compound  symmetry  case  method  surface formation energy [J/m^2]
Zr5Sn3B  P6_3/mcm, #193  (21-30) surface plane  r2SCAN  1.56
Sr2MgGe2N2  P2_1/m, #11  (10-1) surface plane  r2SCAN  0.73